Calculated properties

When MoSi<sub>2</sub> [I4/mmm] (C11b phase, strained along the (001) normal, no lateral cell relaxation) is calculated with r²SCAN, the distance between the Mo-Si neighbours that the load stretches most (at 0% tensile strain) is 2.621 Å, the distance between the Mo-Si neighbours that the load stretches most (at 1.2% tensile strain) is 2.655 Å, the distance between the Mo-Si neighbours that the load stretches most (at 3% tensile strain) is 2.706 Å, the distance between the Mo-Si neighbours that the load stretches most (at 6% tensile strain) is 2.798 Å and the distance between the Mo-Si neighbours that the load stretches most (at 9% tensile strain) is 2.895 Å.